First-principles data

Task: estimate the SevenNet-l3i5 (machine-learned potential) result for a neutral N vacancy (next to 4 Nb and 2 Ti) in Ti2NbN3 (space group I4/mmm) (30-atom cell, from the pure elements).
Answer: energy of formation 1.5 eV

Task: estimate the SevenNet-0 (machine-learned potential) result for a neutral silicon vacancy defect (Va_{Si}) in PtVSi (space group No. 216) (24-atom simulation cell, with respect to the elemental phases).
Answer: energy of formation 2.4 eV

Task: estimate the r2SCAN+D3(BJ) result for a neutral Se vacancy (site 3 of 4) in WSSe (space group Pm) (24-atom cell, from the pure elements).
Answer: energy of formation 3.1 eV

Q: What does PET-MAD-S 1.6 (machine-learned potential) give for a neutral P vacancy in In3P2As (space group P-3m1) (24-atom cell, from the pure elements)?
A: The energy of formation is 0.2 eV.

Task: estimate the PBE result for a neutral iridium-on-aluminum antisite defect (Ir_{Al}) in Al2PtIr (space group No. 123) (32-atom simulation cell, with respect to the elemental phases).
Answer: energy of formation 1.9 eV

Q: What does MACE-MPA-0 (machine-learned potential) give for a neutral interstitial hydrogen atom (H_{i}) in GeSi2 (space group No. 12) (36-atom simulation cell, Ge-rich chemical potentials)?
A: The energy of formation is 1.0 eV.

Q: What does PBE give for a neutral interstitial hydrogen atom (H_{i}) in GaCu3 (space group No. 194) (24-atom simulation cell, Ga-rich chemical potentials)?
A: The energy of formation is 0.9 eV.

Q: What does SevenNet-0 (machine-learned potential) give for a neutral aluminum vacancy defect (Vac_{Al}) in AlBN2 (space group No. 115) (64-atom simulation cell, with respect to the elemental phases)?
A: The energy of formation is 6.6 eV.

Task: estimate the MS2 result for a neutral germanium vacancy defect (Vac_{Ge}) in RuGeS (space group No. 31) (24-atom simulation cell, with respect to the elemental phases) (remark: doubtful: it includes the strain energy of another functional's geometry).
Answer: energy of formation 3.5 eV

Task: estimate the r²SCAN result for a neutral hafnium vacancy defect (Vac_{Hf}) in Hf2TiZrC2N2 (space group No. 123) (32-atom simulation cell, with respect to the elemental phases).
Answer: energy of formation 6.5 eV

Q: What does revPBE give for a neutral Sn vacancy (site 3 of 4) in Sn4GeSeTe4 (space group Cm) (30-atom cell, from the pure elements) (remark: doubtful: it includes the strain energy of another functional's geometry)?
A: The energy of formation is 0.2 eV.

Task: estimate the PET-OMat-S (machine-learned potential) result for a neutral sulfur vacancy defect (Vac_{S}) (next to 3 Ti) in TiNbS4 (space group No. 187) (24-atom simulation cell, with respect to the elemental phases) (remark: doubtful: it includes the strain energy of another functional's geometry).
Answer: energy of formation 1.1 eV

Task: estimate the LAK result for a neutral interstitial copper atom (Cu_{i}) in GeSi3C3Sn (space group No. 156) (32-atom simulation cell, with respect to the elemental phases) (remark: doubtful: it includes the strain energy of another functional's geometry).
Answer: energy of formation 2.1 eV

Task: estimate the MACE-MPA-0 (machine-learned potential) result for a neutral gallium-on-boron antisite defect (Ga_{B}) (site 2 of 2) in GaAlB2P4 (space group No. 156) (32-atom simulation cell, with respect to the elemental phases).
Answer: energy of formation -0.4 eV

Q: What does rev-vdW-DF2 give for a neutral Cu interstitial in W2Mo2Se5Te3 (space group P3m1) (36-atom cell, from the pure elements)?
A: The energy of formation is 1.7 eV.

Q: What does PET-OMat-S (machine-learned potential) give for a neutral N vacancy in InN (space group F-43m) (32-atom cell, In-rich)?
A: The energy of formation is 1.0 eV.

Q: What does LDA give for a neutral cesium vacancy defect (Vac_{Cs}) in CsO2 (space group No. 139) (in-plane strain: -2% biaxial, plane: (001), cell size: 24 atoms, μ_Cs at the Cs-rich limit) (remark: doubtful: it includes the strain energy of another functional's geometry)?
A: The energy of formation is 3.9 eV.

Task: estimate the r²SCAN result for a neutral tin vacancy defect (Vac_{Sn}) in Sn2TiZrS8 (space group No. 12) (24-atom simulation cell, with respect to the elemental phases).
Answer: energy of formation 2.7 eV

Task: estimate the LDA result for a neutral H interstitial in Sc2InAlO6 (space group R3) (40-atom cell, from the pure elements) (remark: doubtful: it includes the strain energy of another functional's geometry).
Answer: energy of formation 1.6 eV

Q: What does rev-vdW-DF2 give for a neutral W vacancy (site 1 of 3) in W3MoS4Se4 (space group Pmm2) (24-atom cell, from the pure elements)?
A: The energy of formation is 6.3 eV.

Q: What does r²SCAN give for a neutral sodium vacancy defect (Vac_{Na}) in Na2SO4-V (42-atom simulation cell, with respect to the elemental phases)?
A: The energy of formation is 5.2 eV.

Task: estimate the AM05 result for a neutral aluminum vacancy defect (Vac_{Al}) in Al2PdAg (space group No. 225) (32-atom simulation cell, with respect to the elemental phases) (remark: doubtful: it includes the strain energy of another functional's geometry).
Answer: energy of formation 0.9 eV

Task: estimate the LDA result for a neutral germanium vacancy defect (Vac_{Ge}) (site 2 of 13) in Ge13Si (space group No. 160) (42-atom simulation cell, Ge-rich chemical potentials) (remark: doubtful: it includes the strain energy of another functional's geometry).
Answer: energy of formation 2.5 eV

Q: What does PBEsol give for a neutral H interstitial in TiTaMo2Si8 (space group C222) (24-atom cell, from the pure elements)?
A: The energy of formation is 1.0 eV.